Calculated properties

Ag(111) (clean surface), ordered monolayer of the phosphonic acid C11H23O3P (R-PO(OH)2 → RPO3H* + ½ H2, R = undec-10-enyl) by r2SCAN+rVV10 on rev-vdW-DF2 geometries (remark: not checked against measurements; a small difference, which magnifies errors) -> reaction energy ΔE<sub>r</sub> per molecule inserted into the monolayer (from 3.47 to 3.97 molecules/nm², negative if downhill) -2.6 eV, reaction energy ΔE<sub>r</sub> per molecule inserted into the monolayer (from 3.97 to 4.63 molecules/nm², negative if downhill) -2.0 eV
amorphous In-Ga-Zn oxide (In:Ga:Zn = 1:3:2), O atom (neighbours Ga at 1.84 Å (which has 4 O), Zn at 2.01 Å (4 O), In at 2.05 Å (5 O)), defect-free, quenched sample 5, 1 eV broadening, energy scale calibrated to ZnO's measured peak by r2SCAN with half a core hole (remark: such values missed their lab check; a learned potential made the glass) -> onset energy of the oxygen K-edge NEXAFS spectrum at the 0.25 Mb level 531.81 eV, center of gravity of the O K-edge absorption from 528 to 548 eV 538.88 eV, O K-edge NEXAFS peak energy (sole peak) 537.7 eV
amorphous oxide of In and Ga in the atomic ratio 1:2, O atom (neighbours Ga at 1.94 Å (which has 5 O), In at 2.10 Å (6 O), Ga at 2.13 Å (6 O), In at 2.14 Å (5 O)), defect-free, quenched sample 1, rearranged to a lower form, 1 eV broadening, energy scale calibrated to ZnO's measured peak by r2SCAN with a full core hole (remark: such values missed their lab check; a learned potential made the glass) -> onset energy of the oxygen K-edge NEXAFS spectrum at the 0.25 Mb level 531.86 eV, center of gravity of the O K-edge absorption from 528 to 548 eV 538.64 eV, X-ray absorption peak energy E<sub>p</sub> (O K edge, 1st of 2 peaks) 533.3 eV, hν at the 2nd of 2 O K-edge absorption maxima 538.8 eV
reaction of Ni(CH<sub>2</sub>CHCH<sub>2</sub>)* with H* forming Ni* and CH<sub>3</sub>CHCH<sub>2</sub>* on Ni(111) by RPBE//rev-vdW-DF2 (remark: this method puts whole depositions too far uphill) -> ΔE<sub>rxn</sub> (species adsorbed separately) 0.65 eV
YAG (Y3Al5O12) (Ia-3d), Rh on Y's site, in the growth that favours it most, with chemical potentials relative to the elements of -0.69 eV for Rh and -8.43 eV for Y by r2SCAN with HSE06 band edges (remark: an unsure finite-size correction; not checked against measurements) -> ΔE<sub>f</sub>(q = -3) with the Fermi energy at the VBM 16.22 eV
amorphous In-Zn oxide (In:Zn = 1:2), Zn atom (bonded to 4 O and 1 H; to 4 O without the defect; 2.12 Å from the defect) at interstitial H (charge -1; as H on metal; nearest metals Zn at 1.6 Å, In at 1.9 Å, Zn at 2.1 Å, Zn at 2.6 Å and Zn at 3.2 Å) by r²SCAN (remark: not checked against measurements; a learned potential made the glass; usually not the lowest form at this charge; without the cell's charged background, about 0.2 eV higher per unit of positive charge; with the core hole its sign may differ) -> initial-state contribution to the Zn 1s binding energy shift from the average over Zn atoms in the defect-free film 0.08 eV, initial-state chemical shift of the Zn 1s XPS binding energy from the same atom's defect-free value 0.04 eV
V_O + 2 H near the amorphous SiO<sub>2</sub>/amorphous InGaZnO<sub>4</sub> interface, model 2, 5.7 Å into the amorphous SiO2 from interface 2 by HISS (remark: one site in one model; includes a wider rearrangement of the stack; the passivant doesn't stay bonded at the defect; an unsure charge correction; its depth differs with its charge; not checked against measurements) -> passivation reaction energy referenced to H<sub>2</sub> molecules, with the Fermi level at mid-gap of amorphous InGaZnO<sub>4</sub> (negative = exothermic) -1.52 eV
Ge(100)-(2×1), with one SH and one H on each dimer, and every SH on the same side of the row, recoil ejection of H from the surface, kick along the outward normal to the H atom, which has 1 H-S bond to the surface and is outermost, 1.28 nm² cell at 0 K by RPBE on r2SCAN geometries (remark: the same calculation in r2SCAN missed its lab check on differences between elements' cohesive energies) -> energy cost of removing a neutral hydrogen atom with all atomic positions fixed 3.48 eV
ZrN (Fm-3m), interstitial Ar, most stable site, Ar takes a site of N and pushes that atom out, Ar next to 4 N and 6 Zr, host N displaced off the lattice sites, Ar taken from Ar gas by RPBE on rescaled r2SCAN geometries (remark: not checked against measurements; the small cell strains the interstitial, raising its energy) -> heat of solution without zero-point correction 12.62 eV, zero-point-corrected dissolution energy (zero-point term from r²SCAN) 12.68 eV
monoclinic ZrO<sub>2</sub> (P2<sub>1</sub>/c, No. 14), La–C defect pair (LaZr–CO), charge +3, at a 3-fold site of O, C1 symmetry, local vibrational mode: the highest of 3 by PBEsol at r2SCAN's lattice (remark: its lab check passed, but had no case like this; the structure may be metastable in r2SCAN) -> ν<sub>harm</sub> 1263 cm-1
C (Fd-3m, No. 227), substitutional Au (AuC), net spin 2 μB at charge -1 and 1 μB at charge -2 by HISS (remark: such values missed their lab check) -> lattice relaxation energy in charge state -1, starting from the relaxed structure of charge state -2 0.17 eV, mean number of phonons emitted (Huang–Rhys factor) on relaxing in charge state -1 from the charge -2 geometry 5.9, effective phonon frequency ħΩ for charge state -1 in the -1/-2 configuration coordinate diagram 29 meV, lattice relaxation energy in charge state -2, starting from the relaxed structure of charge state -1 0.16 eV, mean number of phonons emitted (Huang–Rhys factor) on relaxing in charge state -2 from the charge -1 geometry 5.4, effective phonon frequency ħΩ for charge state -2 in the -1/-2 configuration coordinate diagram 30 meV
amorphous oxide of In and Zn in the atomic ratio 2:1, O atom (bonded to 4 In; 2.96 Å from the defect) at an O vacancy holding one H (charge +1; as H on metal; the missing O was bonded to 2 In and 2 Zn; nearest metals Zn at 2.2 Å, Zn at 2.3 Å, In at 2.3 Å, In at 2.6 Å and In at 3.0 Å) by r²SCAN (remark: not checked against measurements; a learned potential made the glass; without the cell's charged background, about 0.2 eV higher per unit of positive charge; with the core hole its sign may differ) -> initial-state contribution to the O 1s binding energy shift from the average over O atoms in the defect-free film -0.07 eV, initial-state chemical shift of the O 1s XPS binding energy from the same atom's defect-free value -0.04 eV